DFT results

At the RPBE level, the (21-33) twin boundary in WC-type MoP (remark: not checked against measurements) shows a work of separation of 2.29 J/m². According to r2SCAN+rVV10 on rev-vdW-DF2 geometries, an ordered monolayer of the phosphonic acid C4H11O3P (R-PO(OH)2 → RPO3* + H2, R = butyl) on bare (0001)-oriented ruthenium surface (molecules packed at 3.17 per nm², 1 to a cell) (remark: not checked against measurements) has a reaction energy per molecule (from the uncoated surface and the gas, negative if favourable) of -2.42 eV and a work function of the uncoated surface of 5.17 eV. According to r2SCAN+rVV10 + SOC, Sn-for-Si substitution in a freestanding monolayer of WSi2N4 (remark: an unsure charge correction; such values missed their lab check) has a transition level above valence band (-1/-2) of 1.51 eV, a transition level below conduction band (-1/-2) of 0.72 eV and a transition level relative to the vacuum level (-1/-2) of -3.71 eV. According to RPBE//rev-vdW-DF2, 1,3-cyclohexadiene on Rh(111) (1.57 nm² cell, chd: 1,3-cyclohexadiene) (remark: not checked against measurements) has a mean adsorption energy per adsorbate (negative if bound) (0.6 per nm²) of -0.76 eV, a mean adsorption energy per adsorbate (negative if bound) (1.3 per nm²) of -0.68 eV, a mean adsorption energy per adsorbate (negative if bound) (1.9 per nm²) of -0.61 eV and a mean adsorption energy per adsorbate (negative if bound) (2.5 per nm²) of -0.48 eV. According to r2SCAN+rVV10, bilayer WSSe with the Se–Se interface (S–W–Se/Se–W–S) and AbA BcB stacking (stacking read from the bottom up, capitals denote anions, perpendicular displacement field D/ε0, positive from bottom to top, ions clamped) (remark: not checked against measurements) has an out-of-plane electronic polarizability per area over ε0 (slope of the potential step against the field) of 10.61 Å. According to optB88-vdW//rev-vdW-DF2, the reaction BC* → B* + C* on Al-terminated RuAl(100) (remark: the same calculation in rev-vdW-DF2 missed its lab check) has an activation barrier from the adsorbed reactant of 2.18 eV. At the r2SCAN+rVV10 level, Pt adatom on a free-standing 1T-PtS2 monolayer containing a single top-layer S vacancy (at the saddle point for penetration through the sheet) shows a height above the sheet's mid-plane of 0.73 Å, a Bader charge of Pt of 0.09 e, a Hirshfeld moment of Pt of 0.00 μB, a net spin moment of 0 μB, a shortest Pt-S distance of 2.25 Å and a shortest Pt-Pt distance of 2.53 Å. At the r2SCAN ΔSCF level, Au on In's site in bixbyite In2O3 [Ia-3] (charge +2, on the In site with 6 O at 2.18 Å, atom: In with 6 O at 2.11 to 2.29 Å, 3.4 Å from the defect) (remark: such values missed their lab check, which had only other elements) shows a core-level In 3d binding-energy shift (relative to the same site in the perfect crystal) of 0.73 eV, a core-level In 3d binding-energy shift (relative to the mean over In's sites in the perfect crystal) of 0.74 eV, an initial-state part of the In 3d shift (relative to the same site in the perfect crystal) of 0.78 eV and a final-state (screening) part of the In 3d shift (relative to the same site in the perfect crystal) of -0.05 eV. At the ωB97M-V/SMD//B3LYP-D4 level, the aq. reaction producing P(O)(OH)2(OBF2) + Si(OH)4 from H3PO4 + Si(OH)3(OBF2) (purely implicit solvation in pure water, undissociated molecules at 1 M) (remark: checked against only a few measurements) shows a Gibbs energy of reaction at 25 °C of 18.0 kJ/mol and an electronic energy of reaction of 19.8 kJ/mol. At the r2SCAN on r2SCAN+rVV10 geometries level, an unsupported (111) nanosheet comprising 5 cationic layers of m-ZrO2 (P21/c) (exchange of one O for 2 F on both faces, 2 per face per 49 Å² cell) (remark: not checked against measurements) shows a surface energy (mean of both faces, relative to the crystal and free HF and H2O at 0 K) of -0.06 J/m², an energy relative to the bulk monoclinic (P21/c) phase and free HF and H2O at 0 K of -17.7 meV per cation, an energy change from the bare film (per O replaced by 2 F, taking up HF and giving off H2O, negative if favorable) of -2.155 eV and a magnitude of the difference between its faces' vacuum levels of 0.00 eV. At the HSE06//r2SCAN+rVV10 level, the reaction HF(g) → HF(surface, split or whole) on hydroxylated (111) surface of bixbyite Y2O3 with 3.1 bridging OH groups per nm², following adsorption of 2.1 HF per nm² (1.94 nm^2 surface supercell) (remark: not checked against measurements) shows a mean reaction energy (from zero up to this coverage) of -2.11 eV and a mean reaction energy (from 1.0 per nm² up to this coverage) of -2.10 eV. According to r2SCAN-D4//ωB97X-D3(BJ), the gas-phase dissociation SeH(OtBu) → SeH + OtBu (remark: not checked against measurements) has a bond dissociation energy at 0 K of 2.05 eV.